HISS gives an N DB with two Al back bonds and one Ga back bond near the SiO2/Al0.25Ga0.75N interfaces on the polar faces (0.8 Å into the Al0.25Ga0.75N from interface 2, the N face, (000-1), of Al0.25Ga0.75N against SiO2, total charge 0, reaction: N-H + H′2 → N-H′ + HH′) (remark: one path at one site in one model; not checked against measurements) an initial-state energy EIS referenced to the isolated neutral passivated dangling bond and H2(g) of 0.57 eV, a ΔETS relative to a lone neutral passivated DB and H2 gas of 2.32 eV and a product-state energy referenced to the isolated neutral passivated defect and gaseous H2 of 0.57 eV.
r²SCAN predicts that a Ge_2Si≡Ge• centre near the interface of SiO2 on relaxed Si0.25Ge0.75(001) (0.5 Å into the Si0.25Ge0.75 from interface 2, total charge 0, reaction: Ge-H + H′2 → Ge-H′ + HH′) (remark: one path at one site in one model; the same calculation in HSE06 missed its lab check) has an initial-state energy EIS referenced to the isolated neutral passivated dangling bond and H2(g) of 0.00 eV, a ΔETS relative to a lone neutral passivated DB and H2 gas of 2.92 eV and a product-state energy referenced to the isolated neutral passivated defect and gaseous H2 of 0.67 eV.